DFT results

HSE06@PBE gives AlBN2 (space group C2/m, monoclinic) (external pressure of 3 GPa) a calculated band gap of 4.11 eV.
PBE+D3(BJ) predicts that CdSnO2 (space group Imma) (on the lattice of MgSnO2) has a calculated band gap of 0.00 eV.
DFT (PBEsol) gives Sc3Al2N5 (space group R-3m) (-1.5% uniaxial strain along [0001], other dimensions held) (remark: doubtful: the gap is so narrow that the bands may be crossed or inverted) a calculated band gap of 0.13 eV.
HSE06@PBE predicts that AlGa5Sb6 (space group P3m1, trigonal) has a calculated band gap of 0.72 eV.
SCAN predicts that WAs (space group P63mc, hexagonal) has a calculated band gap of 0.00 eV.
DFT-LDA gives a sheet of PtTe2 a calculated band gap of 0.79 eV.
GW (G0W0 from PBEsol) predicts that SnHf3O8 (space group P2/m, monoclinic) (external pressure of 3 GPa) has a calculated band gap of 4.73 eV.
DFT (PBEsol) predicts that SiSn (space group R3m, rhombohedral) (-1.5% biaxial strain parallel to (0001)) has a calculated band gap of 0.00 eV.
DFT (PBEsol) gives ZnCs4Cl6 (space group Im-3m, cubic) (external pressure of 4.5 GPa) a calculated band gap of 4.03 eV.
PBE+D3(BJ) predicts that VW3Se8 (space group P3m1, trigonal) has a calculated band gap of 0.00 eV.
HSE06 hybrid DFT gives SnZrO4 (space group Cmmm, orthorhombic) a calculated band gap of 4.06 eV.
r2SCAN meta-GGA gives a two-dimensional structure of SnSSe a calculated band gap of 1.30 eV.
WC predicts that HfGeZr2O8 (space group P1, triclinic) (uniaxial strain ε = -0.75% along [100]) has a calculated band gap of 3.89 eV.
PBE+D3(BJ) gives Ga2InP2As (space group Imm2, orthorhombic) a calculated band gap of 0.78 eV.
HSE06 hybrid DFT gives BAsO4 (space group I-4, tetragonal) (constrained to the BPO4 lattice) a calculated band gap of 6.41 eV.
mBJ predicts that Pb2HfZrO6 (space group P4/mmm) (at 2 GPa) has a calculated band gap of 3.58 eV.